Mo2Ti (space group P2_1/m, monoclinic) by PBEsol → N(E) within ~0.2 eV of E_F 0.884 states/eV per atom
FeRuV2 (space group P4/mmm, tetragonal), (110) surface, 8.3 Å thick film by PBE → N(E) within ~0.2 eV of E_F 1.072 states/eV per atom, spin polarization near E_F 19.32 %, largest local magnetic moment (spin contribution) 1.383 μB